Computed values

We ran transition-state theory on rev-vdW-DF2//r2SCAN+rVV10 on the reaction RuCpEt(CO)2 → Ru(C5H5)Et(CO)* + CO* (RuCpEt(CO)2 = dicarbonyl(cyclopentadienyl)(ethyl)ruthenium) at a full inhibitor layer of butanethiol (bound by BuSH → C4H9S* + ½ H2; 5.6 per nm²) on bare TiN(100) (1.78 nm² cell, gas at 10 Pa) (remark: not checked against measurements; a structure isn't fully relaxed; from a constrained structure, not a true saddle; its electronic state is in doubt; other bonds change too; the final products' energy is unknown; the reference layer relaxed to a lower form; with estimated vibrations) and found that its log10 of the net turnover frequency in s⁻¹ at 150 °C, neglecting competing reactions is -66.1, its log10 of the net turnover frequency in s⁻¹ at 250 °C, neglecting competing reactions is -53.9 and its log10 of the net turnover frequency in s⁻¹ at 350 °C, neglecting competing reactions is -45.5.
When the reaction [C3H4F3S]* + Hf(NMe2)4 → NMe2* + [C3H4F3S]Hf(NMe2)3 (Hf(NMe2)4 = tetrakis(dimethylamido)hafnium) at a full inhibitor layer of CF3C2H4SH (bound by CF3C2H4SH → C3H4SF3* + ½ H2; 5.7 per nm²) on clean (0001) facet of Ru (1.57 nm² supercell, gas pressure 10 Pa) is calculated with transition-state theory on rev-vdW-DF2//r2SCAN+rVV10 (remark: not checked against measurements; a surface atom is drawn up, over an unknown barrier; an inhibitor lifts off the surface, over an unknown barrier; from a constrained structure, not a true saddle; with estimated vibrations), the base-10 logarithm of the unimolecular rate constant from the adsorbed state in s⁻¹ at 250 °C is -70.1.
When H2O adsorbed on a full inhibitor layer of aniline (bound by aniline + OH* → C6H6N* + H2O; 4.2 per nm²) on amorphous HfO₂ film surface with an areal OH density of 6.7/nm² (A = 1.19 nm² per cell) is calculated with transition-state theory on rev-vdW-DF2//r2SCAN+rVV10 (remark: r2SCAN+rVV10 missed its lab check on layers' densities and losses; one patch of a glass that a learned potential made), the activation energy for molecular desorption from the Arrhenius equation at 250 °C is 0.77 eV, the log10[k_des,mol (s⁻¹)] at 150 °C is 7.0, the log10[k_des,mol (s⁻¹)] at 250 °C is 8.8, the log10[k_des,mol (s⁻¹)] at 350 °C is 10.0 and the log10[k_des,mol (s⁻¹)] at 450 °C is 10.8.
We ran r2SCAN+rVV10 on the reaction [C2H2N3]* + Ru(tmm)(CO)3 → [C2H2N3]Ru(tmm)(CO)2* + CO (Ru(tmm)(CO)3 = tricarbonyl(trimethylenemethane)ruthenium) at a full inhibitor layer of 1,2,4-triazole (bound by triazole → C2H2N3* + ½ H2; 5.4 per nm²), less one molecule per cell, on clean (111) facet of Cu (A = 1.48 nm² per cell) (remark: a spectator ligand has slipped on or left its metal; an unconfirmed saddle; its electronic state is in doubt) and found that its q_Bader of the reacting N atom at the transition state is -1.26 e, its q_Bader of the reacting Ru atom at the transition state is 0.96 e and its q_Bader of the reacting C atom at the transition state is 1.08 e.
We ran r2SCAN+rVV10 on the reaction SiH3(NiPr2) → SiH2(NiPr2)* + H* (SiH3(NiPr2) = (diisopropylamino)silane) at a full inhibitor layer of aniline (bound by aniline → C6H6N* + ½ H2; 2.7 per nm²), less one molecule per cell, on clean (110) facet of W (A = 1.48 nm² per cell) and found that its q_Bader of the reacting Si atom at the transition state is 1.57 e and its q_Bader of the reacting H atom at the transition state is -0.41 e.
We ran rev-vdW-DF2//r2SCAN+rVV10 on the reaction Ru(tmm)(CO)3 → Ru(tmm)(CO)2* + CO (Ru(tmm)(CO)3 = tricarbonyl(trimethylenemethane)ruthenium) on OCH₃-terminated α-cristobalite SiO₂(101) (4.9 OCH₃/nm²) (A = 1.63 nm² per cell) (remark: r2SCAN+rVV10 missed its lab check on barriers) and found that its activation barrier from the adsorbed state is 1.88 eV and its apparent activation energy relative to the separated reactants is 1.47 eV.
We ran transition-state theory on r2SCAN+rVV10 on H2O adsorbed on a full inhibitor layer of acetic acid (bound by AcOH → C2H3O2* + ½ H2; 6.8 per nm²) on clean (0001) facet of Co (1.47 nm² supercell, gas pressure 10 Pa) (remark: this method missed its lab check on layers' densities and losses) and found that its log10(equilibrium coverage) of the molecularly adsorbed species at 250 °C, as a fraction of sites and with reactions neglected is -6.6.
When the reaction MoF6 → MoF5* + F* on Mo(110) with a (2×1) overlayer of 0.5 ML O in threefold hollow sites (A = 1.12 nm² per cell) is calculated with optB88-vdW//r2SCAN+rVV10 (remark: r2SCAN+rVV10 missed its lab check on barriers; from a constrained structure, not a true saddle; its electronic state is in doubt), the apparent activation energy relative to the separated reactants is -1.19 eV.
We ran transition-state theory on rev-vdW-DF2//r2SCAN+rVV10 on the reaction N-H* + Hf(NMe2)4 → N-Hf(NMe2)3* + HNMe2 (Hf(NMe2)4 = tetrakis(dimethylamido)hafnium) at a full inhibitor layer of octylphosphonic acid (bound by OctPO3H2 + NH2* → PC8H18O3* + NH3; 4.3 per nm²) on a-Si₃N₄ with 4.3 NH₂/nm² and 4.3 NH/nm² (1.16 nm² supercell, gas pressure 10 Pa) (remark: not checked against measurements; from a constrained structure, not a true saddle; its edge-sharing tetrahedra may be unusually reactive; one patch of a glass that a learned potential made; other bonds change too; the final products' energy is unknown; the slab has a lower form; with estimated vibrations) and found that its log10 of the net turnover frequency in s⁻¹ at 150 °C, neglecting competing reactions is -152.2, its log10 of the net turnover frequency in s⁻¹ at 250 °C, neglecting competing reactions is -124.4 and its log10 of the net turnover frequency in s⁻¹ at 350 °C, neglecting competing reactions is -105.5.